First-principles data

Cu3TaTe2Se2 (Cmm2), temperature: 300 by Boltzmann equation in PBEsol -> mean κ_L at room temperature (BTE, PBEsol) 4.66 W m⁻¹ K⁻¹, smallest eigenvalue of κ_lat (PBEsol, phonon BTE, T = 300 K) 4.39 W m⁻¹ K⁻¹, lattice thermal conductivity anisotropy κ_max/κ_min at room temperature (PBEsol, BTE) 1.11, mean frequency-normalised phonon broadening at room temperature from Boltzmann transport with the PBEsol functional 1.34 %, fraction of lattice thermal conductivity due to wave-like tunneling at room temperature from the Boltzmann transport equation with PBEsol 1.18 %